Within GGA-PBE, Ba in Im-3m is found to have a ν (Hill average) of 0.233. Experiment gives it a Poisson's ratio of 0.276 (bcc (A2)).

Zr$_{2}$VCoH$_{6}$ in Amm2 was studied in MACE-MPA-0 (machine-learned potential), where its lowest zone-centre optic mode frequency (negative when imaginary) equals -44.43 cm⁻¹.

GeSb$_{2}$Se$_{2}$Te$_{2}$ in R3m was studied in rev-vdW-DF2, where its volume equals 28.6 Å^3/atom.

A neutral vacancy on the cobalt sublattice in thiospinel ZnCo$_{2}$S$_{4}$ (28-atom cell) was studied in GGA-PBE, where its average outward displacement of the defect's nearest neighbors equals 0.071 angstrom and its max. displacement of host atoms equals 0.144 angstrom.

InSb was studied in GGA-PBEsol, where its computed HOMO-LUMO energy gap ΔE$_{HL}$ equals 0.000 eV.

the (10-10) HfN surface in P6$_{3}$/mmc (10.9 Å film) was studied in PET-OMat-S (machine-learned potential), where its E$_{surf}$ equals 1.54 J/m2.

Within MACE-MPA-0 (machine-learned potential), GaAlSe3 in R32 is found to have a shear modulus (VRH average) of 23.07 GPa, an E$_{VRH}$ of 62.06 GPa, a single-crystal elastic constant C11 of 106.4 GPa, a single-crystal elastic constant C12 of 59.48 GPa, a single-crystal elastic constant C13 of 38.57 GPa and a single-crystal elastic constant C33 of 115.0 GPa.

Within MACE-MPA-0 (machine-learned potential), the (100) RuIrCo surface in Imm2 (6.7 Å film) is found to have an E$_{surf}$ of 2.65 J/m2.